Simulation summary

amorphous In-Ga mixed oxide with a molar In-to-Ga ratio of 3:1, In atom (bonded to 5 O; 2.85 Å from the defect) at an O vacancy (charge +2; the missing O was bonded to 3 In; nearest metals In at 2.5 Å, In at 2.6 Å, In at 2.9 Å, Ga at 3.1 Å and In at 3.2 Å) by LAK on r2SCAN geometries (remark: such values missed their lab check, which had only other elements; a learned potential made the glass; includes a lasting rearrangement of the glass) => nuclear quadrupole interaction constant C_Q(¹¹⁵In) 249 MHz
InSb(110) surface without adsorbates, reaction H2S(g) → SH* + H* (dissociative adsorption; SH goes to the In atom and H to the Sb atom) at two bonded surface atoms (bare In and bare Sb), A = 1.80 nm² per surface cell by r2SCAN+rVV10 (remark: not checked against measurements) => binding energy before reaction (negative if bound) -0.70 eV, reaction energy ΔE, separated reactants → product -0.29 eV, energy of the product at the best site found, relative to the separated reactants -0.58 eV
bare β-Si3N4(10-10), surface N atom (bonded to 3 Si; 2.0 Å below the adsorbate-free surface's top heavy atom) beside reacted BCl3 (split into BCl2 (on N) and Cl (on Si)), coverage 0.76 per nm² by HSE06 ΔSCF on r2SCAN+rVV10 geometries (remark: its lab check passed, but had no case like this; other products may be lower) => binding energy Eb of the nitrogen 1s level with respect to the vacuum level of the surface without adsorbates (calibrated to one measured line) 403.56 eV, N 1s binding energy shift relative to the substrate peak -0.02 eV
α-Al2O3 in R-3c, Zn on Al's site next to interstitial H, charge -1, spin 1/2, about C3 symmetry, nucleus: O with 4 Al at 1.88 to 1.99 Å and 1 H at 2.04 Å, 2.04 Å from the atom with the most spin, mean of 3 alike by PBEsol on HSE06 geometries (remark: this charge is never the stable one) => isotropic hyperfine parameter a for ¹⁷O -36.1 MHz, A_dip(¹⁷O) (A∥ = A_iso + 2A_dip) -9.09 MHz, electric quadrupole interaction constant eQV_zz/h of O-17 2.08 MHz, net spin within the atom's Voronoi cell 0.053 electrons
amorphous InGaZnO_x (In/Ga/Zn molar ratio 3/2/1), In atom (bonded to 6 O at 2.09 to 2.36 Å) (the lower in coupling of 2 such), quenched structure 5, no defects by LAK on r2SCAN geometries (remark: such values missed their lab check, which had only other elements; a learned potential made the glass) => nuclear quadrupole interaction constant C_Q(¹¹⁵In) -246 MHz
ZB AlN containing 12.5% strontium and 12.5% tin (cation basis), zero external stress, random alloy modelled by one Al36Sr6Sn6N48 SQS by r2SCAN (remark: not checked against measurements) => cell length a 4.581 Å
rutile TiO2 in P4_2/mnm, Au-on-Ti substitution, m = 1 μB (q = 0) and 0 μB (q = -1), metastable geometry for q = 0 and -1 by DD-r2SCAN (remark: one charge is never the lowest (negative U); depends on the cell's size; a lower state was found) => acceptor level (-1/0) above Ev 1.76 eV, acceptor level (-1/0) below Ec 1.72 eV
exposed (100) plane of delta-phase ZnCl2, ligand transfer Cl* + Zn(C2H5)2 → C2H5* + ZnCl(C2H5), which hands C2H5 to a top Zn atom (originally bonded to 4 Cl), surface area of 1.82 nm² per cell by HSE06-D3(BJ)//r2SCAN+rVV10 (remark: not checked against measurements) => initial-state adsorption energy E_ads (negative values indicate binding) -0.61 eV, reaction energy ΔE = E(separated products) − E(separated reactants) 0.56 eV, ΔE_rxn (separated reactants → adsorbed products, before desorption) 0.14 eV, product desorption energy 0.42 eV, reaction energy from the separated reactants to the separated products, in the surface's lowest form found 0.36 eV
hexagonal MoP in P-6m2, Pd in solid solution, element-rich limits at μi = μi(pure element) or where a vacancy formation energy reaches zero, other compounds neglected by PBEsol on r2SCAN geometries (remark: the same calculation in r2SCAN missed its lab check) => equilibrium activation energy for diffusion by the P vacancy mechanism, relative to its most stable site (Mo-rich limit) 3.37 eV, equilibrium Ea for P-vacancy-assisted diffusion from the ground-state site, P-rich 7.94 eV
five-coordinate site of α-AlF3(01-12), reaction Al* + F* + iPrOH(g) → Al(OiPr)* + HF(g) at a top Al atom (originally bonded to 5 F), surface area of 1.92 nm² per cell by RPBE//r2SCAN+rVV10 (remark: not checked against measurements) => energy of reaction for ligand uptake 0.77 eV
amorphous In-Zn oxide (In:Zn = 1:2), In atom (bonded to 5 O at 2.04 to 2.18 Å), defect-free, quenched sample 4 by r2SCAN with semicore states (remark: such values missed their lab check, which had only other elements; a learned potential made the glass) => nuclear quadrupole interaction constant C_Q(¹¹⁵In) 131 MHz
alpha-GaN, Fe–Cd complex (Fe_{Ga}–Cd_{Ga}), charge -1, spin 5/2, about Cs symmetry, nucleus: N with 1 Fe at 1.90 Å, 2 Ga at 1.90 Å and 1 Cd at 2.19 Å, 1.9 Å from the atom with the most spin by HSE06 => isotropic part of the nitrogen-14 hyperfine tensor 6.13 MHz, ¹⁴N dipolar HFCC A_dip (A∥ = A_iso + 2A_dip) 0.81 MHz, quadrupolar coupling constant CQ for nitrogen-14 0.66 MHz, EFG asymmetry parameter η 0.57, net spin within the atom's Voronoi cell 0.220 electrons, site-projected net spin of s character (PAW sphere) 0.012 electrons